First-principles data

Compound & Symmetry & Case & Functional & Remark & Vacuum work function [eV] \\
\hline
InAl2As2Sb & I-4m2 & (1 0 0) surface, 6.3 Å thick film & GGA-PBEsol & doubtful & 4.90 \\
Nb2Co3Cu & Ama2 & (010) surface, 12.3 Å film & HSE06 hybrid DFT & - & 4.21 \\
IrSnS4 & C2/m & two-dimensional structure, 4 ML & OFR2 & - & 6.12 \\
TiCoAl2 & R-3m & (11-20) surface, 5.5 Å film & r2SCAN+rVV10 & - & 3.91 \\
SrCd2 & Imma & (1 1 0) surface, 8.5 Å thick film & SOGGA & - & 3.02 \\
Zr2WGe2 & P4/mbm & (1 0 0) surface, 13.6 Å thick film & WC & - & 3.71 \\
Co4PdAl5 & P4/mmm & (110) surface, 4.0 Å film & HSE06 hybrid DFT & - & 4.66 \\
Ni2Zn2Ge & - & (10-10) film, about 14 Å thick (on the ordered crystal's own axes), with Pt for the outermost Ni & r2SCAN meta-GGA & - & 4.74 \\